According to r2SCAN+rVV10, WGa31Sb24As8 (Cm) has a rigidity modulus of 34 GPa and a Young modulus of 87 GPa. According to r2SCAN, Ba2CoF6 (Cmce) has an incompressibility of 70 GPa. At the r2SCAN level, Sc2CuAl3 (P63/mmc) shows a surface energy γ of the lowest-energy face in its most stable termination of 1.48 J m-2. According to r2SCAN+U, CoO2 (Pnnm) has a net magnetization of 0.3 μ_B/atom.